hybrid DFT (HSE06) predicts that hexagonal KO (P-62m, No. 189) has a theoretical smallest direct gap of 4.102 eV.

DFT (r2SCAN) gives rhombohedral Cu4CaAs2 (R-3m, No. 166) a lattice constant a of 4.119 Å, a lattice constant c of 22.66 Å, a density of 6.645 g/cm³, a mean distance to the nearest neighbour of 2.517 Å, a shortest distance from Cu to its first shell of neighbours of 2.434 Å and a longest distance from Cu to its first shell of neighbours of 3.036 Å.

PET-OMat-S (machine-learned potential) gives V4NbB4 (I4/m) a volume of 11.2 Å³/atom.

DFT (r2SCAN) predicts that Ga4Sn (C2/m) has a volume of 21.2 Å³/atom.